First-principles data

| Formula | Case | Theory | Remark | In 3d core-level binding energy shift relative to the In average in the defect-free film [eV] |
|---|---|---|---|---|
| underdense amorphous InGaZnO4 of density 5.53 g/cm³ | In atom (with a share of the trapped electrons; neighbours O at 2.14, 2.18 and 2.22 Å; nearest metal In at 3.05 Å; 4.12 Å from the defect) at interstitial H (charge -1; as a hydroxyl; nearest metals Ga at 2.4 Å, Ga at 2.5 Å, Zn at 2.5 Å, Zn at 2.7 Å and In at 2.9 Å) | LAK ΔSCF on r2SCAN geometries | not checked against measurements; a learned potential made the glass; metals trap two of the electrons, and in HSE06 such forms are almost never as stable as charge +1; includes a lasting rearrangement of the glass; without the cell's charged background, about 0.2 eV higher per unit of positive charge | -0.18 |